Calculated properties

formula & symmetry & functional & remark & energy of mixing from AgAlSe2 and AgGaSe2 in the Pna21 structure [meV/atom] \\
\hline
ordered AgAl0.5Ga0.5Se2 & Pc, #7 & MS-B86bl & doubtful: it includes the strain energy of another functional's geometry & 1.533 \\